{"formula": "InGaPAs", "sg": "R3m", "xc": "HSE", "calculated smallest valence-to-conduction band gap at the same k-point [eV]": 0.867}
{"formula": "In2Al4P3As3", "sg": "No. 8", "xc": "r²SCAN", "ΔH_f [eV per atom]": -0.57}
{"formula": "In8RuP6As3", "sg": "Cm", "case": "middle pair", "xc": "GGA-PBEsol", "calculated HOMO-LUMO gap [eV]": 0.000}
{"formula": "ZrTi2N3 (010) surface", "sg": "No. 71", "case": "thickness t = 4.4 Å", "xc": "PET-OMAD-S (machine-learned potential)", "surface energy [J m-2]": 1.35}
{"formula": "TiSi3C4", "sg": "P-4m2", "xc": "GGA-PBE", "calculated widest band gap in the vicinity of the Fermi level [eV]": 1.077, "calculated HOMO-LUMO gap [eV]": 1.077}
{"formula": "zinc-blende GaP", "sg": "F-43m", "case": "Zn substituting for Ga, 1 in 16", "xc": "GGA-PBE", "cell parameter a [angstrom]": 5.499, "avg. dopant–NN distance (4 neighbors) [angstrom]": 2.369, "relative change in mean atomic volume [%]": -0.228}
{"formula": "RuIrNiSi6 (100) surface", "sg": "No. 44", "case": "thickness t = 5.8 Å", "xc": "GGA-PBEsol", "work function [eV]": 4.84}
{"formula": "Ge3C", "sg": "P63mc", "case": "neutral Ge vacancy (next to 3 C), 32-atom cell, Ge-rich", "xc": "r²SCAN", "remark": "doubtful: it includes the strain energy of another functional's geometry", "E_f [eV]": 0.17}
{"formula": "Sr2HfZrS6", "sg": "No. 87", "xc": "LDA", "remark": "doubtful", "harmonic mean of the directional hole effective masses [m_e]": 0.278}
{"formula": "CuZnO2", "sg": "P3m1", "case": "N substituting for O (next to 3 Cu and 1 Zn), 1 in 18", "xc": "LDA", "remark": "doubtful: it includes the strain energy of another functional's geometry", "energy of substitution [eV]": 2.60}
{"formula": "SrZn2Sb2", "sg": "No. 164", "case": "point defect Mg_Zn, 1 out of 12", "xc": "PET-OMat-S (machine-learned potential)", "energy of substitution [eV]": -0.64}
{"formula": "β-gallium oxide (100) surface", "case": "thickness t = 17.9 Å", "xc": "PW91", "remark": "doubtful: it includes the strain energy of another functional's geometry", "surface energy [J m-2]": 0.45}
{"formula": "Cu2NCl (100) surface", "sg": "No. 5", "case": "thickness t = 7.1 Å", "xc": "revPBE", "near-Fermi-level density of states (DOS, window half-width ≈ 0.2 eV) [states/eV per atom]": 0.460}
{"formula": "PtPdGeSi", "sg": "No. 31", "xc": "LDA", "volume [A^3/atom]": 15.2}
{"formula": "CsI", "case": "(001) film, about 12 Å thick", "xc": "PBE+D3", "calculated energy gap [eV]": 3.89}
{"formula": "NaLiTa2O6", "sg": "R3", "xc": "GGA-PBEsol", "elastic tensor component C44 [GPa]": 21.86, "ω_max(Γ) of the simulation cell [1/cm]": 783.5, "VRH Poisson's ratio": 0.303, "longitudinal sound speed in the polycrystalline material [km s⁻¹]": 4.488, "aggregate shear-wave velocity V_S [km s⁻¹]": 2.388, "Debye temperature Θ_D from the average sound velocity [K]": 347.1}
{"formula": "ordered Sn0.75Si0.25O2", "sg": "No. 65", "case": "point defect F_O (next to 1 Si and 2 Sn), 1 out of 16", "xc": "GGA-PBEsol", "calculated widest band gap in the vicinity of the Fermi level [eV]": 0.791, "calculated HOMO-LUMO gap [eV]": 0.000}
{"formula": "germanium disulfide", "case": "point defect Ge_S⁰ in a sheet, supercell of 36 atoms, under sulfur-rich conditions", "xc": "SevenNet-0 (machine-learned potential)", "E_f [eV]": 1.57}
{"formula": "SnPbSi4Ge6", "sg": "Cm", "case": "(010) surface, 18.3 Å film", "xc": "GGA-PBE", "calculated energy gap [eV]": 0.00}
{"formula": "A15 triniobium aluminide", "case": "point defect Mg_Al, 12.5% Mg-doped", "xc": "GGA-PBE", "near-Fermi-level density of states (DOS, window half-width ≈ 0.4 eV) [states/eV per atom]": 1.288}
{"formula": "Ta3WSi2", "sg": "No. 5", "xc": "r2SCAN+SOC", "remark": "doubtful: the average over energy may be far from the value at the Fermi level itself, and can even change the other way", "near-Fermi-level density of states (DOS, window half-width ≈ 0.4 eV) [states/eV per atom]": 0.545}
{"formula": "Hg2Zn3S4Se", "sg": "Cm", "case": "neutral Se-on-S antisite (next to 1 Hg and 3 Zn), 30-atom cell", "xc": "HSE06@PBE", "calculated widest band gap in the vicinity of the Fermi level [eV]": 1.274, "calculated HOMO-LUMO gap [eV]": 1.274}
{"formula": "Ru2Ir (100) surface", "sg": "No. 71", "case": "thickness t = 5.4 Å", "xc": "GGA-PBE", "average nearest-neighbour interatomic distance [angstrom]": 2.559, "vertical distance between the film's topmost and bottommost nuclei [angstrom]": 3.701, "shortest interatomic distance d_min [angstrom]": 2.548}
{"formula": "Na4O12I3Br", "sg": "R3", "xc": "r²SCAN", "remark": "doubtful: it includes the strain energy of another functional's geometry", "formation energy referenced to the P213 phases of NaO3Br and NaO3I [meV atom⁻¹]": 3.225}
{"formula": "InGaAsBi", "sg": "R3m", "case": "(11-20) surface, 11.0 Å film", "xc": "GGA-PBEsol", "average nearest-neighbour interatomic distance [angstrom]": 2.560, "vertical distance between the film's topmost and bottommost nuclei [angstrom]": 9.509, "shortest interatomic distance d_min [angstrom]": 2.414}
{"formula": "ordered Sn0.2Si0.3Ge0.5", "sg": "No. 8", "case": "point defect P_Ge (site 2 of 5), 1 out of 15", "xc": "PET-OMAD-S (machine-learned potential)", "energy of substitution [eV]": 0.43}
{"formula": "TaWSSe3", "sg": "P3m1", "case": "Fe substituting for W, 1 in 4", "xc": "optB88-vdW", "remark": "doubtful: it includes the strain energy of another functional's geometry", "energy of substitution [eV]": 1.96}
{"formula": "TiMoAl6", "sg": "No. 12", "xc": "r²SCAN", "near-Fermi-level density of states (DOS, window half-width ≈ 0.4 eV) [states/eV per atom]": 0.250}
{"formula": "Ca3GeO", "sg": "Imma", "xc": "GGA-PBEsol", "ΔH_f [eV per atom]": -1.63}
{"formula": "MgSn (100) surface", "sg": "No. 59", "case": "thickness t = 7.1 Å", "xc": "MACE-MPA-0 (machine-learned potential)", "surface energy [J m-2]": 0.44}
{"formula": "SnGe3S2Se2", "sg": "Pm", "case": "sheet, 2 layers", "xc": "r2SCAN+rVV10", "remark": "doubtful", "VBM depth below vacuum [eV]": 5.11}
{"formula": "CuPt-ordered Ga0.5Al0.5As", "sg": "No. 160", "xc": "LDA", "remark": "doubtful: it includes the strain energy of another functional's geometry", "ΔH_f [eV per atom]": -0.38}